First-principles data

adlayer of NiCp on Ni-terminated δ-Ni2Si(100) (axes b < a < c), simulation cell of 1.05 nm² in the surface plane | r2SCAN+rVV10//rev-vdW-DF2 (remark: not checked against measurements) | mean formation energy per adsorbate (1.0 per nm², against Ni(s), CH4(g) and H2(g)): 4.84 eV | mean formation energy per adsorbate (1.9 per nm², against Ni(s), CH4(g) and H2(g)): 4.86 eV | mean formation energy per adsorbate (3.8 per nm², against Ni(s), CH4(g) and H2(g)): 5.56 eV
an adlayer of HCOO on Co(0001), 0.85 nm² cell | rev-vdW-DF2 (remark: not checked against measurements) | mean formation energy per adsorbate (1.2 per nm², against H2O(g), CH4(g) and H2(g)): 1.01 eV | mean formation energy per adsorbate (2.4 per nm², against H2O(g), CH4(g) and H2(g)): 0.99 eV | mean formation energy per adsorbate (3.5 per nm², against H2O(g), CH4(g) and H2(g)): 0.99 eV | mean formation energy per adsorbate (4.7 per nm², against H2O(g), CH4(g) and H2(g)): 0.97 eV | mean formation energy per adsorbate (5.9 per nm², against H2O(g), CH4(g) and H2(g)): 1.03 eV | mean formation energy per adsorbate (7.1 per nm², against H2O(g), CH4(g) and H2(g)): 1.07 eV
layer of Cl adatoms on the Si-terminated (10-12) surface of TaSi2, simulation cell of 1.53 nm² in the surface plane | RPBE//rev-vdW-DF2 (remark: not checked against measurements; the surface itself rearranges; at best metastable in rev-vdW-DF2) | mean formation energy per adsorbate (9.2 per nm², against Cl2(g)): -1.50 eV
an adlayer of CH on Ni(111), 0.85 nm² cell | optB88-vdW//rev-vdW-DF2 (remark: not checked against measurements) | mean formation energy per adsorbate (14.2 per nm², against CH4(g) and H2(g)): 1.52 eV | mean formation energy per adsorbate (15.3 per nm², against CH4(g) and H2(g)): 1.61 eV | mean formation energy per adsorbate (16.5 per nm², against CH4(g) and H2(g)): 1.71 eV | mean formation energy per adsorbate (18.9 per nm², against CH4(g) and H2(g)): 1.89 eV
layer of C adatoms on the Al-terminated (110) surface of Al3Ti, simulation cell of 1.4 nm² in the surface plane | optB88-vdW//rev-vdW-DF2 (remark: not checked against measurements; the surface itself rearranges) | mean formation energy per adsorbate (10.7 per nm², against CH4(g) and H2(g)): 1.61 eV | mean formation energy per adsorbate (12.1 per nm², against CH4(g) and H2(g)): 1.60 eV | mean formation energy per adsorbate (12.9 per nm², against CH4(g) and H2(g)): 1.64 eV
CHC/RhSi(011) adlayer system with Si termination (MnP-type, b < a < c), simulation cell of 1.58 nm² in the surface plane | rev-vdW-DF2 (remark: not checked against measurements; the surface itself rearranges; at best metastable in rev-vdW-DF2) | mean formation energy per adsorbate (12.6 per nm², against CH4(g) and H2(g)): 4.35 eV
CH3C* on Al/Sc-terminated Al3Sc(111), simulation cell of 1.16 nm² in the surface plane | rev-vdW-DF2 (remark: not checked against measurements; the surface itself rearranges; at best metastable in rev-vdW-DF2) | mean formation energy per adsorbate (10.3 per nm², against CH4(g) and H2(g)): 2.35 eV
SiF adlayer on the Si-terminated NbSi2(10-12) surface, simulation cell of 1.53 nm² in the surface plane | optB88-vdW//rev-vdW-DF2 (remark: not checked against measurements; the surface itself rearranges; at best metastable in rev-vdW-DF2) | mean formation energy per adsorbate (11.7 per nm², against HF(g), SiH4(g) and H2(g)): -1.24 eV | mean formation energy per adsorbate (13.0 per nm², against HF(g), SiH4(g) and H2(g)): -1.13 eV
layer of C adatoms on the (110) surface of W, simulation cell of 1.14 nm² in the surface plane | rev-vdW-DF2 | mean formation energy per adsorbate (0.9 per nm², against CH4(g) and H2(g)): 0.72 eV | mean formation energy per adsorbate (3.5 per nm², against CH4(g) and H2(g)): 0.67 eV
surface-bound N(CH3)2 on the mixed Ru/Si-terminated (110) plane of RuSi with the CsCl crystal structure, simulation cell of 0.97 nm² in the surface plane | optB88-vdW//rev-vdW-DF2 (remark: not checked against measurements; the surface itself rearranges; a forced packing, past saturation) | mean formation energy per adsorbate (7.2 per nm², against CH4(g), NH3(g) and H2(g)): 2.65 eV
CN* on Al/Rh-terminated RhAl(110), simulation cell of 1.01 nm² in the surface plane | rev-vdW-DF2 (remark: not checked against measurements; the surface itself rearranges; lies above a mixture of thinner and denser layers in rev-vdW-DF2; may be far too high, as forms that rebuild the surface were set aside) | mean formation energy per adsorbate (9.9 per nm², against CH4(g), NH3(g) and H2(g)): 2.98 eV
an adlayer of atomic H on Al/Ni-terminated NiAl(110), 0.94 nm² cell | rev-vdW-DF2 (remark: not checked against measurements) | mean formation energy per adsorbate (14.9 per nm², against H2(g)): -0.14 eV | mean formation energy per adsorbate (17.0 per nm², against H2(g)): -0.12 eV
an adlayer of atomic Al on Al-terminated RuAl(100), 1.07 nm² cell | r2SCAN+rVV10//rev-vdW-DF2 (remark: not checked against measurements) | mean formation energy per adsorbate (0.9 per nm², against Al(s)): 1.05 eV | mean formation energy per adsorbate (13.0 per nm², against Al(s)): 0.07 eV
an adlayer of atomic F on Pt(111), 1.29 nm² cell | rev-vdW-DF2 | mean formation energy per adsorbate (0.8 per nm², against F2(g)): -1.94 eV | mean formation energy per adsorbate (2.3 per nm², against F2(g)): -1.91 eV | mean formation energy per adsorbate (4.7 per nm², against F2(g)): -1.86 eV | mean formation energy per adsorbate (7.0 per nm², against F2(g)): -1.82 eV | mean formation energy per adsorbate (9.3 per nm², against F2(g)): -1.79 eV | mean formation energy per adsorbate (11.7 per nm², against F2(g)): -1.76 eV
Br/t-MoSi2(112) adlayer system with atomic Br on the Si termination, simulation cell of 1.24 nm² in the surface plane | r2SCAN+rVV10//rev-vdW-DF2 (remark: not checked against measurements; the surface itself rearranges) | mean formation energy per adsorbate (6.5 per nm², against Br2(g)): -1.85 eV | mean formation energy per adsorbate (8.1 per nm², against Br2(g)): -1.70 eV | mean formation energy per adsorbate (9.7 per nm², against Br2(g)): -1.46 eV
layer of Si adatoms on the (10-11) surface of Ru, simulation cell of 0.93 nm² in the surface plane | optB88-vdW//rev-vdW-DF2 | mean formation energy per adsorbate (17.3 per nm², against SiH4(g) and H2(g)): -0.92 eV | mean formation energy per adsorbate (19.4 per nm², against SiH4(g) and H2(g)): -0.79 eV
CH3C adlayer on the Si-terminated TiSi(210) surface (b < c < a), simulation cell of 0.97 nm² in the surface plane | optB88-vdW//rev-vdW-DF2 (remark: not checked against measurements; a forced packing, past saturation) | mean formation energy per adsorbate (11.3 per nm², against CH4(g) and H2(g)): 2.79 eV
NH2* on Al/Co-terminated CoAl(110), simulation cell of 0.91 nm² in the surface plane | RPBE//rev-vdW-DF2 (remark: not checked against measurements; the surface itself rearranges; at best metastable in rev-vdW-DF2) | mean formation energy per adsorbate (14.3 per nm², against NH3(g) and H2(g)): 0.58 eV | mean formation energy per adsorbate (15.4 per nm², against NH3(g) and H2(g)): 0.83 eV
CH2CHCH2 on Ir(211), simulation cell of 1.09 nm² in the surface plane | rev-vdW-DF2 | mean formation energy per adsorbate (0.9 per nm², against CH4(g) and H2(g)): 0.79 eV | mean formation energy per adsorbate (1.8 per nm², against CH4(g) and H2(g)): 0.84 eV | mean formation energy per adsorbate (2.7 per nm², against CH4(g) and H2(g)): 0.95 eV | mean formation energy per adsorbate (3.7 per nm², against CH4(g) and H2(g)): 1.28 eV | mean formation energy per adsorbate (4.6 per nm², against CH4(g) and H2(g)): 1.66 eV | mean formation energy per adsorbate (5.5 per nm², against CH4(g) and H2(g)): 1.97 eV
SiH3 adlayer on the Ni/Si-terminated NiSi(010) surface (b < a < c), simulation cell of 1.16 nm² in the surface plane | optB88-vdW//rev-vdW-DF2 (remark: not checked against measurements) | mean formation energy per adsorbate (3.5 per nm², against SiH4(g) and H2(g)): -0.84 eV | mean formation energy per adsorbate (4.3 per nm², against SiH4(g) and H2(g)): -0.81 eV | mean formation energy per adsorbate (5.2 per nm², against SiH4(g) and H2(g)): -0.79 eV | mean formation energy per adsorbate (6.9 per nm², against SiH4(g) and H2(g)): -0.61 eV
adlayer of Me-amd on Al-terminated θ-CuAl2(001), 1.46 nm² cell, Me-amd: N,N'-dimethylacetamidinate | r2SCAN+rVV10//rev-vdW-DF2 (remark: not checked against measurements) | mean formation energy per adsorbate (0.7 per nm², against CH4(g), NH3(g) and H2(g)): 2.89 eV | mean formation energy per adsorbate (1.4 per nm², against CH4(g), NH3(g) and H2(g)): 2.90 eV | mean formation energy per adsorbate (2.1 per nm², against CH4(g), NH3(g) and H2(g)): 2.94 eV | mean formation energy per adsorbate (2.7 per nm², against CH4(g), NH3(g) and H2(g)): 3.08 eV | mean formation energy per adsorbate (3.4 per nm², against CH4(g), NH3(g) and H2(g)): 3.27 eV
layer of F adatoms on the Si-terminated (110) surface of Mo5Si3, simulation cell of 1.01 nm² in the surface plane | optB88-vdW//rev-vdW-DF2 (remark: not checked against measurements; the surface itself rearranges; at best metastable in rev-vdW-DF2) | mean formation energy per adsorbate (15.9 per nm², against F2(g)): -3.61 eV
layer of F adatoms on the (111) surface of Rh, simulation cell of 1.01 nm² in the surface plane | RPBE//rev-vdW-DF2 (remark: the surface itself rearranges) | mean formation energy per adsorbate (17.9 per nm², against F2(g)): -1.34 eV
adlayer of MoCp on Mo(321), simulation cell of 1.67 nm² in the surface plane | r2SCAN+rVV10//rev-vdW-DF2 (remark: not checked against measurements; at best metastable in rev-vdW-DF2; a forced packing, past saturation) | mean formation energy per adsorbate (5.4 per nm², against Mo(s), CH4(g) and H2(g)): 6.59 eV